Calculated properties

With DFT (PBEsol), we obtain for MgCdSn2Bi4 (I-4) a D(E) averaged from about 0.2 eV below to about 0.2 eV above EF of 0.067 states/eV per atom. With TASK, we obtain for CrSnO2 (P63/mmc) a D(E) averaged from about 0.2 eV below to about 0.2 eV above EF of 0.096 states/eV per atom, a spin polarization around the Fermi energy of 7.63 % and a maximum site-projected spin moment of 3.149 Bohr magnetons. With r2SCAN+rVV10, we obtain for orthorhombic Sc₄As₃S (No. 65) a D(E) averaged from about 0.2 eV below to about 0.2 eV above EF of 0.228 states/eV per atom. Calculations on V2MoRe (F-43m) with HSE06 hybrid DFT yield a D(E) averaged from about 0.2 eV below to about 0.2 eV above EF of 0.362 states/eV per atom and an average band velocity magnitude at EF of 7.501 10⁵ m/s. Calculations on tetragonal Ta₄NiAl (No. 97) with rMS-RPBEl yield a D(E) averaged from about 0.2 eV below to about 0.2 eV above EF of 0.949 states/eV per atom. With GAM, we obtain for SnGe (R-3m) a D(E) averaged from about 0.2 eV below to about 0.2 eV above EF of 0.193 states/eV per atom and an average band velocity magnitude at EF of 4.751 10⁵ m/s. Calculations on rhombohedral CdGaF₆ (No. 148) with r2SCAN meta-GGA yield a D(E) averaged from about 0.2 eV below to about 0.2 eV above EF of 1.144 states/eV per atom. Calculations on trigonal Rh₂In₃ (No. 164) with SCAN yield a D(E) averaged from about 0.2 eV below to about 0.2 eV above EF of 0.623 states/eV per atom.